Calculated properties

* amorphous InGaZnO4 with a low mass density of 4.75 g cm⁻³, Ga atom (bonded to 4 O; 3.85 Å from the defect) at an O vacancy holding one H (charge +1; as H on metal; the missing O was bonded to 2 In and 1 Ga; nearest metals Ga at 1.8 Å, In at 2.3 Å, In at 2.4 Å, Ga at 3.3 Å and Zn at 3.4 Å): HSE06 on r²SCAN geometries (remark: such values missed their lab check; a learned potential made the glass) ⁷¹Ga quadrupole coupling constant (C_Q) 25.0 MHz